Computed values

[MS2] Ni3Cu [P4/mmm, No. 123]: net spin moment = 0.47 μ_B/atom
[MACE-MPA-0 (machine-learned potential)] V3InO6 [R3, No. 146]: polycrystalline shear modulus in the Voigt-Reuss-Hill approximation = 57.74 GPa, VRH Young's modulus = 157.0 GPa, elastic stiffness coefficient c11 = 277.5 GPa, elastic stiffness coefficient c12 = 171.5 GPa, elastic stiffness coefficient c13 = 137.6 GPa, elastic stiffness coefficient c33 = 241.0 GPa
[rev-vdW-DF2] Ti4Pt4Sn3Si [Pmm2, No. 25], lattice fixed to that of Ti4Pt4Ge3Si: calculated Eg^dir = 0.914 eV
[DFT-PBEsol] Ti2WNi [P4/mmm, No. 123]: elastic stiffness coefficient c13 = 126.8 GPa, elastic stiffness coefficient c33 = 278.5 GPa, elastic stiffness coefficient c44 = 64.10 GPa, isotropic Poisson ratio (VRH) = 0.352, longitudinal sound velocity vl (polycrystalline) = 5.213 km s⁻¹, transverse elastic wave velocity in the polycrystal = 2.491 km s⁻¹
[vdW-DF-cx] RuMo3CN [Imm2, No. 44], lattice fixed to that of TiMo3CN: density of states N(E) averaged over approximately EF ± 0.2 eV = 0.572 states/eV per atom
[DFT-HSE06] SrGeNb2O8 [C2/m, No. 12], -3% isotropic strain within the (001) plane: cell volume per atom = 14.7 Å3/atom
[DFT (LDA)] TaRu2Si [P4/mmm, No. 123]: formation energy = -0.54 eV atom⁻¹
[MACE-MPA-0 (machine-learned potential)] Bi12SnO20 [I23, No. 197], uniaxially strained by -3.6% along [111], zero transverse strain: energy difference ΔE with respect to the unstrained lattice = 5.548 meV/atom, uniaxial stress (tension positive) = -3.006 GPa
[r²SCAN+SOC] Sn2PbSi [P3m1, No. 156]: cell volume per atom = 32.4 Å3/atom
[WC] CsRbSc2O4 [P-6m2, No. 187]: calculated Eg^dir = 3.126 eV
[DFT-PBEsol] VCo3Zn2 [P4/mmm, No. 123]: formation energy = -0.13 eV atom⁻¹
[HSE06+BSE] LuBr2Cl [P1, No. 1], lattice fixed to that of InBr2Cl (remark: doubtful): Eb (lowest direct exciton) = 1.186 eV, excitation energy of the lowest-lying bright excitonic state = 4.387 eV, index of refraction at 589 nm (excitons included) = 2.036